First-principles data

Fe3Nb2Zn3Zr4 in C2/m was studied in DFT-PBEsol (remark: doubtful: the cell and its end members may not have kept one structure), where its energy of mixing from Nb2FeZn and Zr2FeZn in the P4/mmm structure equals 20.45 meV/atom.